Within rev-vdW-DF2, C6* (chain) → CCCC* + C2* on Ru(0001) (chain-C6: a chain of bare carbon atoms) is found to have a breaking C–C bond length in the transition state of 2.02 Å, a rigid-slab imaginary frequency at the first-order saddle point, given as a positive number of 366 cm⁻¹, a total net Bader charge of the adsorbed species in the TS geometry of -1.87 e and a zero-point energy correction to the forward activation energy of -0.05 eV.